First-principles data

Within r²SCAN+rVV10, the reaction HCl(g) → Cl(surface) + 1/2 H2(g) on initially clean InP(110) after adsorption of 2.7 Cl atoms per nm² (1.47 nm^2 surface supercell) (remark: this method missed its lab check on metals; a rebuilt layer, which a real surface needn't reach) is found to have a mean reaction energy (from zero up to this coverage) of -1.10 eV.
the gas-phase dissociation Cr(C6H6)(CO)3⁻ → Cr(C6H6)(CO)2⁻ + CO was studied in ωB97M-V//ωB97X-D3(BJ) (remark: not checked against measurements; the double hybrid and the other functionals disagree; the ion is at best metastable; a dipole-bound anion wouldn't show in this basis), where its dissociation energy at 0 K equals 0.99 eV.